Computed values

| compound | space group | case | method | result |
|---|---|---|---|---|
| ordered Zr1.5Ti0.5N | Amm2 | - | PET-MAD-S 1.6 (machine-learned potential) | cell volume per atom 15.2 Å3/atom |
| ScPb2NbO6 | Pmm2 | uniaxial strain ε = -1.6% along [010] | TPSS | mh* (harmonic average over directions) 0.536 mₑ; strain energy per atom 2.187 meV atom⁻¹; longitudinal stress in uniaxial tension (+) or compression (−) -2.926 GPa |